Computed values

* AgHg2GaO4 (space group I-42m): vdW-DF-cx (remark: doubtful: it relaxed to a cell whose proportions differ from the given one's by over 8%) formation energy from the elements -0.85 eV per atom
* Al8PAs5Sb2 (space group R3m): HSE06 (remark: doubtful: it includes the strain energy of another functional's geometry) formation energy from the elements -0.52 eV per atom
* GdAgTe2 (space group P-42_1m): PBEsol formation energy from the elements -0.92 eV per atom
* Cs2AsBr5 (space group I4mm): r2SCAN+D3(BJ) formation energy from the elements -1.49 eV per atom
* Sc2RuNi (space group P4/mmm): HSE06 formation energy from the elements -0.71 eV per atom
* Pb2LaS3 (space group P-3m1): MS-PBEl formation energy from the elements -0.98 eV per atom
* A15 V3Pb: HSE06 formation energy from the elements 0.14 eV per atom
* NbVWSi6 (space group Fmm2): r²SCAN formation energy from the elements -0.37 eV per atom
* Cs5AuO2Te (space group P4/mmm): r²SCAN formation energy from the elements -1.19 eV per atom
* NbCo3Si4 (space group R3): r²SCAN formation energy from the elements -0.24 eV per atom
* HgPb2I2Cl2 (space group Cm): vdW-DF2 formation energy from the elements -1.07 eV per atom
* ordered Ga0.75In0.25P0.75Sb0.25 (space group Amm2): PBEsol formation energy from the elements -0.26 eV per atom
* HfSn2Se6 (space group C2/m): r2SCAN+rVV10 (remark: doubtful: it includes the strain energy of another functional's geometry) formation energy from the elements -0.77 eV per atom
* AgCu (space group P4/nmm): PBEsol formation energy from the elements 0.06 eV per atom
* AlSiP (space group P3m1): PET-MAD-S 1.6 (machine-learned potential) formation energy from the elements -0.43 eV per atom
* Rb2PoI6 (space group I4/m): PBEsol formation energy from the elements -1.03 eV per atom
* KAgF2 (space group R-3m): PET-MAD-S 1.6+D3(BJ) (machine-learned potential) formation energy from the elements -2.02 eV per atom
* HgPO2I (space group P21/m): r2SCAN+rVV10 formation energy from the elements -0.99 eV per atom
* HfTa3Ga2N2 (space group P3m1): r²SCAN formation energy from the elements -0.80 eV per atom
* VRu3 (space group P6_3/mmc): HSE06 (remark: doubtful: it includes the strain energy of another functional's geometry) formation energy from the elements -0.13 eV per atom
* Sr4GeS5 (space group I4/mmm): r2SCAN+SOC (remark: doubtful: it includes the strain energy of another functional's geometry) formation energy from the elements -1.97 eV per atom
* Al3PAsSb (space group P3m1): optPBE-vdW formation energy from the elements -0.44 eV per atom
* WCo2Cu (space group I4/mmm): PBEsol formation energy from the elements 0.02 eV per atom
* W5TaAl2 (space group P-4m2): PBEsol formation energy from the elements -0.11 eV per atom